First-principles data

| formula | case | theory | remark | result |
|---|---|---|---|---|
| SiO₂ in the α-cristobalite phase with 4.9 F atoms per nm² on its (101) facet | one impact of a neutral 50 eV Ar atom, incident along the normal, on a line that passes 0.67 Å from F 0.9 Å above the top and 1.21 Å from Si 0.6 Å below the top, slab at 0 K, at the moment of the greatest force on the projectile | r2SCAN molecular dynamics | one trajectory, not a mean | force F exerted on the projectile 45.5 eV/Å; nearest-neighbour projectile–F separation d_NN 1.40 angstrom; projectile depth below the topmost host atom (negative if above) -1.82 angstrom; kinetic energy carried by the projectile 27.37 eV |
| initially bare TiN(100), after 5.6 exchanges per nm² of N for O | one impact of a neutral 25 eV Ar atom, incident along the normal, aimed at a point 0.1 Å from the highest Ti atom, on a line that passes 0.10 Å from Ti 0.2 Å below the top and 1.94 Å from N at the top, slab at 0 K, at the moment of the greatest force on the projectile | r2SCAN molecular dynamics | one trajectory, not a mean | force F exerted on the projectile 54.3 eV/Å; nearest-neighbour projectile–Ti separation d_NN 1.52 angstrom; projectile depth below the topmost host atom (negative if above) -1.17 angstrom; kinetic energy carried by the projectile 5.54 eV |
| Si(100)-(2×1) surface with all dimers doubly occupied by H (one per dimer atom) | one impact of a neutral 15 eV Ar atom, incident along the normal, aimed at a point 0.1 Å from the middle of the widest gap between the top atoms, on a line that passes 1.91 Å from Si 1.2 Å below the top and 0.15 Å from Si 2.5 Å below the top, slab at 0 K, at the moment of the greatest force on the projectile | r2SCAN molecular dynamics | one trajectory, not a mean | force F exerted on the projectile 11.4 eV/Å; nearest-neighbour projectile–Si separation d_NN 1.84 angstrom; projectile depth below the topmost host atom (negative if above) 0.86 angstrom; kinetic energy carried by the projectile 2.72 eV |
| uncovered (1̄11) face of HfO₂ in the monoclinic phase | one impact of a neutral 25 eV Ar atom, incident at 55° from the normal, on a line that passes 1.80 Å from Hf 1.2 Å below the top and 1.58 Å from O 0.4 Å below the top, slab at 0 K, at the moment of the greatest force on the projectile | r2SCAN molecular dynamics | one trajectory, not a mean | force F exerted on the projectile 18.6 eV/Å; nearest-neighbour projectile–O separation d_NN 1.69 angstrom; projectile depth below the topmost host atom (negative if above) -0.54 angstrom; kinetic energy carried by the projectile 10.06 eV |